Calculations on Al4GaN2P3 (space group No. 119) with vdW-DF-cx yield a volume of 16.1 A^3/atom.

Calculations on AlLaO (space group No. 129) with HSE06 hybrid DFT yield a ΔEf of -2.01 eV/atom.

Calculations on NiCrMo2N (space group No. 123) with TPSS yield a theoretical bandgap of 0.00 eV.

With HSE06 hybrid DFT, we obtain for CuRbCs4Sb2 (space group No. 166) (+2% [1-100] uniaxial strain) a theoretical bandgap of 1.15 eV.

With r2SCAN meta-GGA, we obtain for AlMo2N (space group No. 194) (under biaxial strain of +2% in the (11-20) plane, other dimensions fixed) a theoretical bandgap of 0.00 eV.

With DFT (PBEsol), we obtain for Al2Cr3HfC2 (space group No. 156) an electronic DOS in a window of about ±0.2 eV centered on the Fermi energy of 0.651 states/eV per atom, a modulus of rigidity (Hill average) of 126.4 GPa, a VRH Young's modulus of 306.9 GPa, an elastic constant C11 of 339.8 GPa, an elastic constant C12 of 84.38 GPa and an elastic constant C13 of 110.8 GPa.

With PBEsol+DMFT, we obtain for InRh6Ir (space group No. 123) (+1.5% [001] uniaxial strain) a largest screened d-shell local moment in the paramagnetic phase of 0.117 Bohr magnetons, a max. d-shell μ_inst of 1.316 Bohr magnetons and a mass enhancement m*/m of 1.170.

With EAM (force field), we obtain for NiPdCo4 (space group No. 187) an incompressibility of 174 GPa.

Calculations on Hg2Be3Se5 (space group R3m) with HSE06 hybrid DFT yield a theoretical bandgap of 0.78 eV.

With DFT (PBEsol), we obtain for Bi2Ru6Ti4SbAs (space group No. 8) a volume of 16.6 A^3/atom.

Calculations on delafossite AlAgO2 (space group No. 166) (-0.75% [11-20] uniaxial strain) with r2SCAN meta-GGA (remark: doubtful) yield a hole conductivity effective mass (directional harmonic mean) of 1.133 m₀.

With HSE06 hybrid DFT, we obtain for IrCo2GeSi2 (space group Amm2) (remark: doubtful: it relaxed to a cell whose proportions differ from the given one's by over 8%) a net spin moment of 0.45 μB per atom.

With DFT-LDA, we obtain for AlCr3N2 (space group No. 194) (fixed Ti3AlN2 cell) a net spin moment of 0.85 μB per atom.

Calculations on CsVAs2O7 (space group C2) with DFT (PBEsol) yield a ρ of 3.591 g cm⁻³, a nearest-neighbor distance averaged over all atoms of 1.852 angstrom, a unit-cell edge length a of 7.620 angstrom, a unit-cell edge length b of 8.514 angstrom, a c-axis lattice parameter of 6.362 angstrom and a conventional-cell β of 92.86 degrees.

With DFT (PBEsol), we obtain for Mo2Lu2C3 (space group No. 12) (under biaxial strain of +1.5% in the (001) plane, other dimensions fixed) an electronic DOS in a window of about ±0.2 eV centered on the Fermi energy of 0.316 states/eV per atom, an energy relative to the unstrained structure of 8.169 meV/atom and a ⟨σ∥⟩ (tension positive) of 6.292 GPa.

Calculations on Cr2TaC (space group No. 65) with vdW-DF-C09 yield a theoretical bandgap of 0.00 eV.

With HSE06 hybrid DFT, we obtain for V4Ta3 (space group No. 139) a theoretical bandgap of 0.00 eV.

Calculations on FeMnPt3Ni (space group P4mm) (at 6 GPa) with r2SCAN-L (remark: not the ground state) yield an electronic DOS in a window of about ±0.2 eV centered on the Fermi energy of 1.072 states/eV per atom, a spin polarization P close to the Fermi level of -8.83 % and a maximum atom-resolved spin moment of 3.581 Bohr magnetons.

Calculations on 6R-TaSe2 (+0.5% [11-20] uniaxial strain) with rev-vdW-DF2 yield an electronic DOS in a window of about ±0.2 eV centered on the Fermi energy of 0.628 states/eV per atom.

With r2SCAN meta-GGA, we obtain for In4HgSb4Se (space group No. 160) (-0.8% [11-20] uniaxial strain) a unit-cell edge length a of 4.612 angstrom, a c-axis lattice parameter of 55.92 angstrom, a ρ of 5.961 g cm⁻³, a nearest-neighbor distance averaged over all atoms of 2.765 angstrom, a shortest bond length from Se to its first coordination sphere of 2.616 angstrom and a maximum distance from Se to its first-shell neighbors of 2.830 angstrom.

Calculations on HgMg3S4 (space group No. 25) with PET-OMat-S (machine-learned potential) yield a modulus of rigidity (Hill average) of 18.56 GPa, a VRH Young's modulus of 49.90 GPa, a ν_VRH of 0.344, a speed of sound (longitudinal, polycrystalline) of 4.740 km/s, an isotropic aggregate VS of 2.311 km/s and a Debye characteristic temperature from elastic data of 268.0 K.

With PET-OMAD-S (machine-learned potential), we obtain for MgCd4STe4 (space group No. 8) a lowest Γ-point phonon frequency excluding acoustic modes (imaginary reported as negative) of 31.36 1/cm.

With PET-OMAD-S (machine-learned potential), we obtain for Cu2In4AsPSe4 (space group C222) a ΔEf of -0.33 eV/atom.

Calculations on AuRuMn2Sb2 (space group No. 115) (+1% [110] uniaxial strain) with DFT (PBEsol) yield a volume of 19.3 A^3/atom.